DFT results

According to r2SCAN ΔSCF on r2SCAN+rVV10 geometries, a surface N atom (bonded to H and 2 Si, and to Al of the adsorbate; 0.8 Å below the adsorbate-free surface's top heavy atom) beside intact adsorbed AlMe3 on amorphous Si$_{3}$N$_{4}$ (F: 4.3 nm⁻², NH: 4.3 nm⁻²) (coverage 0.86 per nm²) (remark: its lab check passed, but had no case like this; one small patch, and a learned potential made the glass; the surface is metastable, as it has a lower form) has a binding energy E$_{b}$ of the nitrogen 1s level with respect to the vacuum level of the surface without adsorbates (calibrated to one measured line) of 403.46 eV, a N 1s core-level shift with respect to the substrate line of 0.65 eV, an initial-state contribution to the substrate-referenced nitrogen 1s binding-energy shift of 0.40 eV and a final-state term of ΔE$_{B}$(N 1s) relative to the substrate peak of 0.25 eV.